A two-dimensional structure of PoSbBr in P3m1 (number of layers: 1) was studied in HSE06+D3(BJ) (remark: doubtful), where its electron affinity equals 5.10 eV.

Within HSE06, a (100)-oriented Cu₂HgSiS₄ surface in I4̄2m (5.4 Å thick film) is found to have an electron affinity of 4.62 eV.

Within TM, the (0001) surface of Sn2Se3 in R-3c (6.5 Å film) is found to have an electron affinity of 4.32 eV.

a (100)-oriented Sr₂TiO₃F₂ surface in P4/nmm (9.4 Å thick film) was studied in r2SCAN, where its electron affinity equals 2.53 eV.